Zn2Ga4Al (R-3m) was studied in r²SCAN, where its density of states at the Fermi energy equals 0.37 per eV per atom. Within r²SCAN, Ga₂Pt₅La (Immm, #71) is found to have a d_NN(Pt–Ga) of 2.44 Å and a d_NN(La–Ga) of 3.22 Å. Within r²SCAN, Nb₂TaTi₄Hf₂ (P1̄, #2) is found to have a bare conduction-electron plasma energy E_p of 2.33 eV, an unscreened plasma energy (minimum over polarisation directions) of 1.83 eV, a lowest-energy plasmon of 18.69 eV, a solar absorptance of an opaque sample of 39 %, a visible transmittance T_vis at a film thickness of 10 nm of 15 % and a width of the hyperbolic region of 0.00 eV. HfH2Po (R3m) was studied in r²SCAN, where its m_e* equals 0.32 mₑ.